First-principles data

- the gas-phase dissociative ionization e⁻ + Y(NH2)(OEt)2 → Y(NH2)(OEt)⁺ + OEt + 2 e⁻: PBE0-D3(BJ)//ωB97X-D3(BJ) (remark: not checked against measurements; a structure keeps a stray imaginary mode) thermochemical onset at 0 K 9.96 eV